PBEsol gives rhombohedral PtRh (space group R3̄m, #166) a lattice parameter a of 2.728 angstrom, a cell length c of 13.28 angstrom, a crystal density of 17.35 g/cm³, an average nearest-neighbour interatomic distance of 2.716 angstrom, a shortest Rh nearest-neighbour distance of 2.716 angstrom and a maximum first-shell bond length around rhodium of 2.728 angstrom.
PBEsol gives monoclinic ordered Sn₀.₅Si₀.₅O₂ (space group P2, #3) a shortest Si nearest-neighbour distance of 1.625 angstrom and a maximum first-shell bond length around silicon of 1.651 angstrom.
PBE+D3(BJ) gives hexagonal La2O3 (space group P-3m1) (-1% uniaxial strain along [0001]) (remark: doubtful) a hole conductivity effective mass (directional harmonic mean) of 1.855 m0.
r2SCAN gives tetragonal Ti₂Pb₃O₇ (space group I4/mmm, #139) (using the Pb₃Zr₂O₇ cell parameters) a calculated E_gap of 2.16 eV.
PBE predicts that B1 PbTe (uniaxial [001] strain of +2%) has a min. optical phonon freq. at Γ (imag. as negative) of -32.66 1/cm.
PBEsol gives monoclinic Ge₂SiN₄ (space group Cc, #9) (-1.5% biaxial strain in (001), no Poisson relaxation) (remark: doubtful) a hole conductivity effective mass (directional harmonic mean) of 1.341 m0 and an elastic strain energy of 8.994 meV/atom.
LDA gives monoclinic TiZrN₂O (space group Cc, #9) (biaxially strained by -3% in the (001) plane) a hole conductivity effective mass (directional harmonic mean) of 1.718 m0.
r2SCAN gives tetragonal Al₂InNAs₂ (space group I4̄m2, #119) (remark: doubtful: it includes the strain energy of another functional's geometry) a formation energy from the elements of -0.49 eV/atom.